First-principles data

WRh3 [P63/mmc] by RPA@r2SCAN → heat of formation -0.3 eV/atom
K3Na6As2P [Immm, #71], under biaxial strain of +3% in the (010) plane by PBEsol (remark: without LO-TO splitting) → maximum zone-center phonon frequency (no LO-TO splitting) 201 cm⁻¹